Simulation summary

1. A15 V3Ge (space group Pm-3n, no. 223): r²SCAN density of states N(E) averaged over approximately E_F ± 0.2 eV 1.416 states/eV per atom
2. ScCu3O6 (space group Cmmm): TPSS density of states N(E) averaged over approximately E_F ± 0.2 eV 0.659 states/eV per atom
3. LuNiPb (space group P6_3mc, no. 186): r²SCAN density of states N(E) averaged over approximately E_F ± 0.2 eV 0.705 states/eV per atom
4. Ti5Mg2 (space group C2/m, no. 12): rSCAN density of states N(E) averaged over approximately E_F ± 0.2 eV 1.250 states/eV per atom
5. La2PdCuGe2 (space group P-6m2), on the lattice of La2NiCuGe2: GGA-PBEsol (remark: doubtful: the average over energy may be far from the value at the Fermi level itself, and can even change the other way) density of states N(E) averaged over approximately E_F ± 0.2 eV 0.448 states/eV per atom
6. Y6NiGe2 (space group P-62m, no. 189): vdW-DF3-opt1 density of states N(E) averaged over approximately E_F ± 0.2 eV 1.417 states/eV per atom
7. Ti3Ta5 (space group P4/mmm, no. 123): BLYP density of states N(E) averaged over approximately E_F ± 0.2 eV 1.905 states/eV per atom
8. Sc4Sb2PSe (space group P4/mmm), on the lattice of Sc4As2PSe: GGA-PBEsol density of states N(E) averaged over approximately E_F ± 0.2 eV 0.246 states/eV per atom, shear modulus (VRH average) 61.16 GPa, VRH Young's modulus 158.7 GPa, elastic stiffness constant C11 313.6 GPa, elastic stiffness constant C12 37.89 GPa, elastic stiffness constant C13 39.93 GPa